With HSE06@PBE, we obtain for a neutral Ga-on-In antisite (4-fold site) in In2GaAlO6 in P1 (30-atom cell) a theoretical largest energy gap near the Fermi level of 3.158 eV and a theoretical energy gap between occupied and unoccupied states of 3.158 eV.
Calculations on Hf4Se3Te5 in P3m1 with vdW-DF-cx yield a D(E) averaged from about 0.4 eV below to about 0.4 eV above EF of 0.241 states/eV per atom.
Calculations on the (101) surface of SrFe2As2 in I4/mmm (11.1 Å film) with PBE (remark: doubtful) yield a D(E) averaged from about 0.2 eV below to about 0.2 eV above EF of 1.050 states/eV per atom.
With MACE-MPA-0 (machine-learned potential), we obtain for trigonal Cu6In3Sc2GaO12 in No. 162 a Hill shear modulus of 40.27 GPa, an E_VRH of 109.3 GPa, a frequency of the highest optical mode at Γ in the computed cell of 681.6 cm-1, an energy of mixing ΔE_mix (reference states: Cu2InGaO4 and Cu2InScO4, both in space group P-3m1) of 8.190 meV/atom, a Hill-averaged Poisson ratio of 0.357 and a speed of sound (longitudinal, polycrystalline) of 5.716 km s⁻¹.
With rev-vdW-DF2, we obtain for tetragonal BST 50/50 in No. 99 a theoretical largest energy gap near the Fermi level of 1.786 eV and a theoretical energy gap between occupied and unoccupied states of 1.786 eV. When Ba0.5Sr0.5TiO3 (alloy, Pm-3m) is measured, the optical gap is 3.2 eV (film, spin-coated at 8000 rpm on Si, annealed at 850 C, Tauc plot from reflectance).
Calculations on cubic LiAg2Cd in No. 225 with PBE yield a D(E) averaged from about 0.4 eV below to about 0.4 eV above EF of 0.299 states/eV per atom.
Calculations on a neutral In-on-Ga antisite in InGaZnO4 in R3m (28-atom cell) with HSE06@PBE yield a theoretical largest energy gap near the Fermi level of 2.789 eV and a theoretical energy gap between occupied and unoccupied states of 2.789 eV. When undoped InGaZnO4 (R-3m) is measured, the band gap is 3.5 eV (single crystal).
With PBE, we obtain for the (110) orthorhombic AgBiO2 surface in No. 26 (10.6 Å thick film) a mean NN distance of 2.180 Å, an extent of the slab's atomic coordinates along the surface normal of 9.460 Å and a shortest interatomic distance of 2.055 Å.
Calculations on a sheet of ZrSe3 in P21/m (1 layer) with r²SCAN+D3(BJ) yield a mean NN distance of 2.539 Å, a thickness excluding van der Waals radii of 6.212 Å, a unit-cell parameter a of 3.760 Å and a unit-cell edge length b of 5.443 Å.
With HSE06, we obtain for rhombohedral InGaSe2 in No. 160 a theoretical largest energy gap near the Fermi level of 1.116 eV and a theoretical energy gap between occupied and unoccupied states of 1.116 eV.
Calculations on the (001) monoclinic Ni3Al4 surface in No. 12 (6.2 Å thick film) with r2SCAN yield a work function φ of 4.67 eV.
Calculations on the (11-20) rhombohedral Si2GeSn surface in No. 160 (6.1-Å-thick slab passivated with hydrogen) with MACE-MPA-0 (machine-learned potential) yield an E_surf with the bulk solid and H2 molecules as reference states of 0.152 J/m².